At the HSE06@PBE level, a 2D sheet of Ba₃SnO₄ shows a calculated bandgap of 1.19 eV.
At the spline MEAM (force field) level, alpha-W (under biaxial strain of -2% in the (001) plane) shows a total energy per atom referenced to zero strain of 24.27 meV per atom and a direction-averaged in-plane stress σ_ip (positive for tension) of -12.30 GPa.
According to PET-MAD-S 1.6 (machine-learned potential), Cs₂In₂Br₃F₃ in R3m, No. 160 has an E_f of -2.11 eV/atom.
According to PBEsol, K₃Na₃Li₆As₄ in Cm, No. 8 has a mass density of 2.118 g/cm^3, a mean nearest-neighbour (NN) spacing of 2.735 Å, a unit-cell edge length a of 14.79 Å, a b of 5.584 Å, a unit-cell edge length c of 10.31 Å and a β (conventional cell) of 103.7 degrees.